Calculated properties

Within r2SCAN+rVV10, the (101) surface of Hg2SnSiP4 (I-4) (remark: may be polar) is found to have a surface formation energy of 0.78 J m⁻².

CuZn2AlSe4 (I-42m) was studied in the study of doping limits (r2SCAN, against HSE06's band edges), where its n-type pinning energy below the CBM equals 0.87 eV, its p-type pinning level E<sub>pin</sub> − E<sub>VBM</sub> equals 0.30 eV and its min(n-type doping limit below CBM, p-type doping limit above VBM) equals 0.30 eV.